[r2SCAN+rVV10] orthorhombic perovskite KNbO3, (031) face: surface energy = 1.18 J/m^2
[HSE06+D3] orthorhombic BiIO4 (space group Pca21): calculated smallest valence-to-conduction band separation at the same k-point = 3.96 eV, mass density = 7.65 g/cc, energy relative to competing phases = -43 meV/atom